Computed values

the titanium nitride/cadmium selenide (10-10) contact was studied in r²SCAN with HSE06 band edges (remark: this method failed a lab check: a barrier's change between two contacts on one III–V crystal; this method failed a lab check: a barrier's change between two nitrides or other such compounds on Si or Ge), where its electron injection barrier equals -0.11 eV and its hole injection barrier equals 1.53 eV. the cobalt disilicide/silicon(110) contact, with segregated H was studied in r2SCAN, where its areal energy density of the interface equals 1.05 J/m2. monoclinic lutetium niobate (010) on hexagonal SrIn2P2(0001) was studied in r²SCAN+rVV10 with HSE06 band edges, where its valence-band edge of the film above that of the substrate equals -4.03 eV and its conduction-band edge of the film above that of the substrate equals 0.18 eV. trigonal nickel ditelluride (0001) on a trigonal Mg4Ta2O9(0001) substrate was studied in r²SCAN+rVV10 with HSE06 band edges (remark: this method failed a lab check: a barrier's change between two metals on one substrate), where its electron injection barrier equals 3.98 eV and its hole injection barrier equals 1.91 eV. As_Si at the Ti3SiC2(0001)/4H-SiC(0001) interface (areal density 3.05 × 10¹⁴ cm⁻²) was studied in HSE06 (remark: the cell has a built-in field; a lone dopant may differ; an idealized interface; the same calculation in r2SCAN failed its lab check on Si and Ge), where its barrier height for electrons (ΦB,n) equals 0.62 eV and its hole barrier height equals 2.51 eV. Within HSE06+SOC, Zn0.875Cd0.0625Mg0.0625S/AlGaP (Al fraction 0.0625) (substrate: Al0.0625Ga0.9375P(110)) is found to have a valence-band edge of the first layer above that of the second layer of -1.139 eV, a calculated Eg(first layer) of 3.266 eV and a calculated Eg(second layer) of 2.227 eV. Within r2SCAN, the ditantalum silicide/silicon(111) contact, with segregated N is found to have an areal energy density of the interface of 1.08 J/m2. Within r²SCAN+rVV10, In(101) on V-ended VB2(0001) (aluminium diboride structure) is found to have a separation work of 3.13 J/m2, a work of adhesion (lesser of the work of separation and twice the metal surface energy) of 1.03 J/m2, a Young's contact angle of 0 degrees and an interfacial distance of 2.23 Å. tin(100) bonded to β-gallia-structured gallium oxide (010) was studied in r²SCAN+rVV10 with HSE06 band edges, where its electron injection barrier equals 0.91 eV. Within r²SCAN+rVV10 with HSE06 band edges, P42/mnm MoO2(001) on Fm-3m YN(100) (remark: this method failed a lab check: a barrier's change between two metals on one substrate) is found to have an electron injection barrier of 0.05 eV and a hole injection barrier of 1.02 eV. Fm-3m ZrO2(111), distorted by relaxation, on Fm-3m Rh(111) was studied in r²SCAN+rVV10 (remark: it rests on a soft mode; this method missed its lab check), where its film's out-of-plane static permittivity equals 35.8. Within r²SCAN+rVV10, F-43m CuI(110) on I-42d CuInSe2(110) is found to have an ideal work of adhesion of 0.73 J/m2, a shortest interfacial contact distance of 2.33 Å and an interface dipole potential step of -0.15 eV.